DFT results

Ba₃ScFe₂O₉ (P3̄m1), neutral Sc_Ba (site 2 of 2), 30 atoms/cell / r2SCAN+rVV10 / density of states within about 0.4 eV of the Fermi level: 0.107 states/eV per atom / spin polarisation near the Fermi level: 66.84 % / net spin moment of the cell: 15 μB / largest spin moment on one atom: 3.870 μB
TiNbCo₆ (Fm3̄m), Hf_Ti, site fraction 1/4 / HSE06 / density of states within about 0.4 eV of the Fermi level: 0.310 states/eV per atom
ZrNb₂VN₄ (Pmm2), Sb_Nb (site 1 of 2), 25% Sb substitution / PBEsol / density of states within about 0.4 eV of the Fermi level: 0.339 states/eV per atom
HfTi₃Mo₄C₈ (P1̄) / HISS / density of states within about 0.4 eV of the Fermi level: 0.210 states/eV per atom
Co₃Ag₂ (P3m1), Pd_Ag (site 3 of 4), 25% Pd substitution / r²SCAN / density of states within about 0.4 eV of the Fermi level: 0.760 states/eV per atom / spin polarisation near the Fermi level: -63.90 % / net spin moment of the cell: 11.57 μB / largest spin moment on one atom: 2.145 μB
Ca₃Pt₂Rh₂Ge₄ (Immm), neutral Rh_Ge (3-fold site), 33 atoms/cell / LDA / density of states within about 0.4 eV of the Fermi level: 0.429 states/eV per atom
RhCo₂Ni₃Al₆ (Amm2), Pd_Co (site 2 of 2), site fraction 1/4 / LDA / density of states within about 0.4 eV of the Fermi level: 0.525 states/eV per atom / spin polarisation near the Fermi level: 0.38 % / largest spin moment on one atom: 0.253 μB
ScCu3Ga2 (P63/mmc), neutral H interstitial, 36-atom cell / r²SCAN / density of states within about 0.4 eV of the Fermi level: 0.327 states/eV per atom
NbV₂Ru₆Zn₃ (Immm) / r²SCAN / density of states within about 0.4 eV of the Fermi level: 0.787 states/eV per atom / shear modulus (Hill average): 90.87 GPa / Young's modulus (Hill average): 242.5 GPa / energy of mixing from NbRu2Zn and VRu2Zn in the Fm-3m structure: 5.215 meV/atom / Poisson's ratio (Hill average): 0.335 / longitudinal speed of sound in a polycrystal: 6.016 km/s
Hf₂Zn₃Al₃ (Pmmm) / PBEsol / density of states within about 0.4 eV of the Fermi level: 0.278 states/eV per atom
Ni2Au3CuSn6 (P-3m1), neutral Au-on-Sn antisite (site 3 of 3), 36-atom cell / PBEsol / density of states within about 0.4 eV of the Fermi level: 0.402 states/eV per atom
YbPdTl (P31m), In_Tl, site fraction 1/9 / r²SCAN (remark: doubtful) / density of states within about 0.4 eV of the Fermi level: 3.774 states/eV per atom
Ru₂O₅ (C2/c) / PBEsol / density of states within about 0.4 eV of the Fermi level: 0.623 states/eV per atom
Pt₃NiCuAl₇ (Amm2), neutral Ni_Pt (next to 7 Al and 1 Ni), 24 atoms/cell / r²SCAN / density of states within about 0.4 eV of the Fermi level: 0.368 states/eV per atom
Ba₄RhO (P2/m) / r²SCAN / density of states within about 0.4 eV of the Fermi level: 0.594 states/eV per atom
Ti₂Rh₉Zn (P4/mmm), neutral V_Ti, 48 atoms/cell / PBEsol / density of states within about 0.4 eV of the Fermi level: 0.978 states/eV per atom
NbRuFePt (Pmmm), neutral Nb_Ru, 32 atoms/cell / r2SCAN+rVV10 / density of states within about 0.4 eV of the Fermi level: 0.628 states/eV per atom / spin polarisation near the Fermi level: -28.57 % / net spin moment of the cell: 19.88 μB / largest spin moment on one atom: 2.862 μB
Ru5Co (P-3m1) / r2SCAN-L / density of states within about 0.4 eV of the Fermi level: 0.920 states/eV per atom / spin polarisation near the Fermi level: -6.03 % / largest spin moment on one atom: 1.290 μB
CaAuBi₂ (P4/nmm), neutral Oᵢ, 32 atoms/cell / BEEF-vdW / density of states within about 0.4 eV of the Fermi level: 0.496 states/eV per atom
TaMo₃Se₆Te₂ (P1) / LDA / density of states within about 0.4 eV of the Fermi level: 0.383 states/eV per atom
Zr2Ti3C5 (R-3m) / PBEsol / density of states within about 0.4 eV of the Fermi level: 0.168 states/eV per atom
TaMo3Se7Te (P3m1), Br substituting for Te, 1 in 4 / HSE06+D3(BJ) (remark: doubtful: the cells may differ in a second way, such as a distortion that only some of them made, so their differences needn't come from the stated change) / density of states within about 0.4 eV of the Fermi level: 0.145 states/eV per atom
ScCo2ZnGe2 (P-3m1), Cd substituting for Zn, 1 in 6 / PBEsol / density of states within about 0.4 eV of the Fermi level: 0.672 states/eV per atom
Ag₄BiSb (F4̄3m), neutral Nᵢ, 24 atoms/cell / r2SCAN+SOC / density of states within about 0.4 eV of the Fermi level: 0.339 states/eV per atom
Nb₈V (I4/mmm), W_Nb (14-fold site), 6.25% W substitution / r²SCAN / density of states within about 0.4 eV of the Fermi level: 1.326 states/eV per atom
Ca₉Mg₉Pd₁₆Au₂Si₁₈ (P1), middle impurity pair / HSE06 / density of states within about 0.4 eV of the Fermi level: 0.342 states/eV per atom
L10 CoPt (P4/mmm), Si_Co, site fraction 1/16 / HISS / density of states within about 0.4 eV of the Fermi level: 0.292 states/eV per atom / spin polarisation near the Fermi level: -30.37 % / largest spin moment on one atom: 2.481 μB
Sr₃Mn₂FeO₉ (P3m1), Rb_Sr (site 2 of 3), site fraction 1/9 / HSE06 / density of states within about 0.4 eV of the Fermi level: 0.116 states/eV per atom / spin polarisation near the Fermi level: 37.78 % / net spin moment of the cell: 11 μB / largest spin moment on one atom: 3.296 μB
Rh₂NiAl₄ (R3̄m), neutral Niᵢ, 28 atoms/cell / HSE03 / density of states within about 0.4 eV of the Fermi level: 0.263 states/eV per atom
HfCoGe (P6̄2c), Ni_Co (next to 6 Ge and 3 Hf), site fraction 1/12 / PBEsol / density of states within about 0.4 eV of the Fermi level: 0.433 states/eV per atom
Si3C2Ge (Pmn21), neutral C interstitial, 24-atom cell / r2SCAN-L / density of states within about 0.4 eV of the Fermi level: 0.137 states/eV per atom
ferric oxide (R3̄c), Ge_Fe, site fraction 1/16 / PBEsol (remark: doubtful: the cell isn't fully relaxed) / density of states within about 0.4 eV of the Fermi level: 0.695 states/eV per atom / spin polarisation near the Fermi level: -76.51 % / net spin moment of the cell: 14 μB / largest spin moment on one atom: 0.930 μB